reactant complex of the gas-phase insertion MoH2(EtCp)2 + SiF2 → MoH(SiHF2)(EtCp)2, singlet state by ωB97X-D3(BJ) → entropy at 298 K and 1 bar relative to the separated reactants -172.6 J/(mol K), total Hirshfeld charge on the first reactant's atoms 0.32 e
intermediate local minimum on the potential energy surface of the gas-phase protolysis Mo(NH2)3Cl2 + NH3 → Mo(NH2)4Cl + HCl, doublet, whose only reacting bonds are the old H-N and the new Mo-N, off the path by ωB97X-D3(BJ) → entropy at 298 K and 1 bar relative to the separated reactants -139.7 J/(mol K), total Hirshfeld charge on the first reactant's atoms -0.16 e, net spin population on the first reactant's atoms 0.98
the product complex of the gas-phase protolysis Sc(Me-amd)Cp2 + HCl → Sc(Me-amd)CpCl + CpH, singlet; Me-amd: N,N'-dimethylacetamidinate by ωB97X-D3(BJ) → entropy at 298 K and 1 bar relative to the separated reactants -137.1 J/(mol K), total Hirshfeld charge on the first reactant's atoms 0.26 e
prereaction complex for gas-phase formation of Mo(NH2)2F4 and HF from Mo(NH2)F5 and NH3 by protonolysis, singlet state by ωB97X-D3(BJ) → entropy at 298 K and 1 bar relative to the separated reactants -157.0 J/(mol K), total Hirshfeld charge on the first reactant's atoms -0.26 e